Calculated properties

With DFT-r2SCAN, we obtain for a Ti atom (bonded to 3 N at 2.08 to 2.09 Å and 2 O at 2.17 to 2.28 Å; 3.3 Å from the defect's centre; in the electrode's outer plane that the polarization points towards) at H on O's site (1.9 Å into the orthorhombic Hf0.5Zr0.5O2 from the electrode's outer plane that the polarization points towards) in a stack of TiN(111)/orthorhombic Hf₀.₅Zr₀.₅O₂/TiN(111) stack with 5.6 additional O atoms per nm² (remark: one small model of the interface; the oxide has a head-to-head domain wall) a ground-state Bader charge of Ti of 1.43 e.